First-principles data

Formula  Symmetry  Theory  Result
tetragonal YBiOS2  No. 129  HSE06  calculated VBM–CBM gap 1.14 eV
La2PdIrO6  P21/c  r2SCAN  formation energy from the elements -2.26 eV per atom
MgMn2Ga  I4/mmm  r2SCAN  crystal density 5.38 g/cm3; cohesive energy 2.83 eV per atom; DOS(EF) 0.426 per eV per atom
tetragonal Ba8Mn4Ta2Sb2O23  No. 119  r2SCAN  crystal density 6.99 g/cm3; cohesive energy 5.67 eV per atom; DOS(EF) 0.063 per eV per atom
rhombohedral MnIr3 intermetallic  No. 166  r2SCAN  bulk modulus 286 GPa
rhombohedral K4Cr4Te7Se  No. 160  HSE06  V/N 28.5 Å³/atom
chernovite-(Y) (YAsO4)  -  r2SCAN  formation energy from the elements -2.62 eV per atom
ZrMoO5  C2/c  HSE06  calculated smallest direct band-gap energy Eg,dir 3.62 eV